Compound	Space group	System	Theory	Remark	Result
Hg3Zn5S5Se3	P3m1	Br substituting for Se (next to 4 Hg), 1 in 9	r²SCAN	-	lattice constant a 3.977 Å; lattice constant c 27.09 Å; mean distance from the doped site to its 4 nearest neighbours 2.971 Å; change in volume per atom 0.907 %
trigonal Hf<sub>2</sub>ZrSnSe<sub>8</sub>	P3m1	point defect S<sub>Se</sub> (site 2 of 8), substituted fraction x = 1/24	r2SCAN+D3(BJ)	-	lattice constant a 3.772 Å; lattice constant c 24.80 Å; mean distance from the doped site to its 3 nearest neighbours 2.562 Å; change in volume per atom -0.444 %
orthorhombic dicalcium aluminate	Ima2	point defect Co<sub>Al</sub> (4-fold site), substituted fraction x = 1/8	HSE06	-	lattice constant a 14.48 Å; lattice constant b 5.390 Å; lattice constant c 5.235 Å; mean distance from the doped site to its 4 nearest neighbours 1.855 Å; change in volume per atom 0.616 %
monoclinic Ti<sub>3</sub>SiO<sub>8</sub>	P2/m	point defect Al<sub>Si</sub>, substituted fraction x = 1/4	r²SCAN	-	lattice constant a 4.502 Å; lattice constant b 2.895 Å; lattice constant c 9.055 Å; mean distance from the doped site to its 6 nearest neighbours 1.926 Å; change in volume per atom 0.908 %
LaYOs4	F-43m	Lu substituting for Y, 1 in 4	r²SCAN	-	lattice constant a 7.634 Å; mean distance from the doped site to its 16 nearest neighbours 3.180 Å; change in volume per atom -0.335 %
monoclinic H<sub>2</sub>Cu<sub>3</sub>O<sub>2</sub>F<sub>4</sub>	P2<sub>1</sub>/c	point defect Cl<sub>O</sub>, substituted fraction x = 1/8	r²SCAN	not the ground state	lattice constant a 5.547 Å; lattice constant b 4.850 Å; lattice constant c 10.06 Å; mean distance from the doped site to its nearest neighbour 1.807 Å; change in volume per atom 3.525 %
monoclinic Ga<sub>8</sub>PAs<sub>7</sub>	P2	point defect Al<sub>Ga</sub> (site 3 of 4), substituted fraction x = 1/16	r²SCAN	-	lattice constant a 7.976 Å; lattice constant b 5.640 Å; lattice constant c 8.917 Å; mean distance from the doped site to its 4 nearest neighbours 2.436 Å; change in volume per atom 0.058 %
SrPt2In2	P-1	Pb substituting for In (4-fold site), 1 in 12	r²SCAN	-	lattice constant a 4.607 Å; lattice constant b 4.886 Å; lattice constant c 10.50 Å; mean distance from the doped site to its 4 nearest neighbours 2.792 Å; change in volume per atom 0.585 %
B4P2AsSb	Cm	Sn substituting for As, 1 in 4	r²SCAN	-	lattice constant a 11.25 Å; lattice constant b 3.369 Å; lattice constant c 5.921 Å; mean distance from the doped site to its 4 nearest neighbours 2.243 Å; change in volume per atom 1.546 %
NiAuSn6	C2/m	Pb substituting for Sn (site 3 of 4), 1 in 24	r²SCAN	-	lattice constant a 13.35 Å; lattice constant b 9.306 Å; lattice constant c 9.388 Å; mean distance from the doped site to its 4 nearest neighbours 2.920 Å; change in volume per atom 0.510 %
trigonal Ba<sub>3</sub>LaTa<sub>2</sub>O<sub>9</sub>	P-3m1	point defect Sb<sub>Ta</sub>, substituted fraction x = 1/6	r²SCAN	-	lattice constant a 6.077 Å; lattice constant c 7.412 Å; mean distance from the doped site to its 6 nearest neighbours 2.277 Å; change in volume per atom 1.726 %
tetragonal MgHgSi<sub>2</sub>P<sub>4</sub>	I-4	point defect In<sub>Mg</sub>, substituted fraction x = 1/8	r²SCAN	-	lattice constant a 5.695 Å; lattice constant c 10.39 Å; mean distance from the doped site to its 4 nearest neighbours 2.570 Å; change in volume per atom 0.423 %
cubic TaMn<sub>2</sub>Si	Fm-3m	-	GGA-PBEsol	-	lattice constant a 5.808 Å; density 10.81 g/cm³; mean distance to the nearest neighbour 2.515 Å; shortest distance between two atoms 2.515 Å
rhombohedral Hf<sub>4</sub>MoC<sub>5</sub>	R-3m	point defect Ti<sub>Hf</sub> (site 1 of 2), substituted fraction x = 1/16	r²SCAN	doubtful: the cells may differ in a second way, such as a distortion that only some of them made, so their differences needn't come from the stated change	lattice constant a 3.237 Å; lattice constant c 39.44 Å; mean distance from the doped site to its 6 nearest neighbours 2.237 Å; change in volume per atom -0.545 %
tetragonal NbNi<sub>4</sub>Al<sub>5</sub>	P4/mmm	-	r²SCAN	-	lattice constant a 2.855 Å; lattice constant c 15.58 Å
Co2Pt3Ni	P4/mmm	-	r²SCAN	-	lattice constant a 2.683 Å; lattice constant c 22.10 Å
orthorhombic Ag<sub>3</sub>SiTe<sub>4</sub>	Pmn2<sub>1</sub>	-	GGA-PBEsol	-	lattice constant a 8.494 Å; lattice constant b 7.574 Å; lattice constant c 7.288 Å
triclinic H<sub>2</sub>CuSeO<sub>5</sub>	P-1	-	GGA-PBEsol	-	lattice constant a 5.216 Å; lattice constant b 5.523 Å; lattice constant c 7.574 Å
calcium metagermanate perovskite	Pnma	point defect H<sub>O</sub> (5-fold site), 4.17% H-doped	r²SCAN	-	lattice constant a 5.308 Å; lattice constant b 7.507 Å; lattice constant c 5.278 Å; mean distance from the doped site to its 2 nearest neighbours 1.911 Å; change in volume per atom 1.534 %
trigonal HfCuZn	P31m	point defect Pd<sub>Cu</sub> (next to 6 Hf and 3 Zn), substituted fraction x = 1/9	r²SCAN	-	lattice constant a 6.803 Å; lattice constant c 3.540 Å; mean distance from the doped site to its 9 nearest neighbours 2.698 Å; change in volume per atom 1.028 %
tetragonal ScIrSn	P4/nmm	point defect Ti<sub>Sc</sub>, substituted fraction x = 1/8	r²SCAN	-	lattice constant a 4.234 Å; lattice constant c 6.641 Å; mean distance from the doped site to its 9 nearest neighbours 2.861 Å; change in volume per atom -1.273 %
orthorhombic Sr<sub>2</sub>Ga<sub>3</sub>Al<sub>5</sub>	C222	point defect Ni<sub>Al</sub> (site 2 of 4), substituted fraction x = 1/15	r²SCAN	-	lattice constant a 6.146 Å; lattice constant b 6.152 Å; lattice constant c 11.10 Å; mean distance from the doped site to its 4 nearest neighbours 2.460 Å; change in volume per atom -2.579 %
cubic CaIrP	P2<sub>1</sub>3	-	r²SCAN	-	lattice constant a 6.183 Å; density 7.398 g/cm³; mean distance to the nearest neighbour 2.500 Å; shortest distance between two atoms 2.250 Å
hexagonal Ru<sub>7</sub>Rh<sub>5</sub>	P-6m2	-	GGA-PBEsol	-	lattice constant a 2.692 Å; lattice constant c 25.61 Å